MACE-MPA-0 (machine-learned potential) run on Al2Co3Ta (P4/mmm) finished: min. optical phonon freq. at Γ (imag. as negative) = 89.21 cm⁻¹
PBEsol run on AgCo2Si4 (R-3m) finished: min. optical phonon freq. at Γ (imag. as negative) = 69.20 cm⁻¹
PET-OMat-S (machine-learned potential) run on AlAuMnNi (Pmmm) (remark: not the ground state) finished: min. optical phonon freq. at Γ (imag. as negative) = 48.86 cm⁻¹
SevenNet-0 (machine-learned potential) run on TlAu2PO4 (I-42m) finished: min. optical phonon freq. at Γ (imag. as negative) = -75.73 cm⁻¹
PET-OMat-S (machine-learned potential) run on Ag2BaGeSi (I4mm) finished: min. optical phonon freq. at Γ (imag. as negative) = 60.19 cm⁻¹
PET-MAD-S 1.6 (machine-learned potential) run on In3N2Sc9 (P-3m1) finished: min. optical phonon freq. at Γ (imag. as negative) = 101.3 cm⁻¹
SevenNet-0 (machine-learned potential) run on In3IrScSn2Y2 (Amm2) (remark: doubtful: it relaxed to a cell whose proportions differ from the given one's by over 8%) finished: min. optical phonon freq. at Γ (imag. as negative) = 44.82 cm⁻¹
PET-OMat-S (machine-learned potential) run on MgZr4N5 (I4/m) finished: min. optical phonon freq. at Γ (imag. as negative) = 170.5 cm⁻¹
MACE-MPA-0 (machine-learned potential) run on TaNb3Mo3Al (R3) finished: min. optical phonon freq. at Γ (imag. as negative) = 89.89 cm⁻¹
SevenNet-l3i5 (machine-learned potential) run on Ta5VIrSb (Pmm2) finished: min. optical phonon freq. at Γ (imag. as negative) = 30.79 cm⁻¹
SevenNet-l3i5+D3(BJ) (machine-learned potential) run on CO2 (carbon dioxide) (P42/mnm), at 1 GPa finished: min. optical phonon freq. at Γ (imag. as negative) = 88.84 cm⁻¹
PBEsol run on IrPt2PdSi4 (Pm) finished: min. optical phonon freq. at Γ (imag. as negative) = 60.06 cm⁻¹
r2SCAN run on O5Pd2Y2 (P42/m) finished: min. optical phonon freq. at Γ (imag. as negative) = 111.7 cm⁻¹
PBEsol run on CuAu-ordered Ga2PAs (P-4m2), -2% biaxial strain in the (001) plane finished: min. optical phonon freq. at Γ (imag. as negative) = 79.73 cm⁻¹
PET-OMat-S (machine-learned potential) run on CaMoO5Sr (P1) finished: min. optical phonon freq. at Γ (imag. as negative) = 115.5 cm⁻¹
PBEsol run on Y2TaNbPb2 (P-4m2) finished: min. optical phonon freq. at Γ (imag. as negative) = 61.59 cm⁻¹
r2SCAN run on Bi2ClGdO4 (P4/mmm), (001)-plane biaxial strain: -3% finished: min. optical phonon freq. at Γ (imag. as negative) = 61.82 cm⁻¹
rVV10 run on C28H26Ge2 (P-1) finished: min. optical phonon freq. at Γ (imag. as negative) = 25.65 cm⁻¹
PBEsol+D3(BJ) run on CH4N2O (P21212), at 1 GPa finished: min. optical phonon freq. at Γ (imag. as negative) = 111.6 cm⁻¹
MACE-MPA-0 (machine-learned potential) run on HfS8Ti3 (C2/m) (remark: doubtful: it relaxed to a cell whose proportions differ from the given one's by over 8%) finished: min. optical phonon freq. at Γ (imag. as negative) = -55.04 cm⁻¹
PBEsol run on Co3FeGe (Cmcm) finished: min. optical phonon freq. at Γ (imag. as negative) = 100.5 cm⁻¹
SevenNet-l3i5 (machine-learned potential) run on Mg9Te2SeC9 (P-62m) finished: min. optical phonon freq. at Γ (imag. as negative) = -130.8 cm⁻¹
MACE-MPA-0 (machine-learned potential) run on MoMnRuZn (F-43m) finished: min. optical phonon freq. at Γ (imag. as negative) = 143.9 cm⁻¹
r2SCAN run on Pd2Pt7 (P-62m) finished: min. optical phonon freq. at Γ (imag. as negative) = -63.32 cm⁻¹